{"formula": "dried amorphous SiO2, with strained, exposed Si and 1.4 free OH per nm²", "case": "intact adsorbed acetone, coverage 0.69 per nm²", "xc": "r2SCAN on r2SCAN+rVV10 geometries", "remark": "one small patch, and a learned potential made the glass; the surface is metastable, as it has a lower form; at best metastable, as a reacted form is lower", "change in the vacuum energy level from the adsorbate-free to the adsorbate-covered surface [eV]": -1.29}